Simulation summary

Crystal, Case, Theory, Remark, Result
CH3O(ads) on Ru(10-11), periodic surface cell of 0.93 square nanometres, rev-vdW-DF2, the surface itself rearranges, "Ē_f per adsorbate (θ = 13.0 nm⁻², zero of energy: CH4(g), H2O(g), H2(g)) 1.39 eV"
Cl adatom overlayer on Ni/Si-terminated NiSi(111), periodic surface cell of 1.16 square nanometres, rev-vdW-DF2, "not checked against measurements; the surface itself rearranges; may be far too high, as forms that rebuild the surface were set aside", "average formation energy per adsorbate at a coverage of 12.1 nm⁻², relative to gas-phase Cl2 -1.38 eV"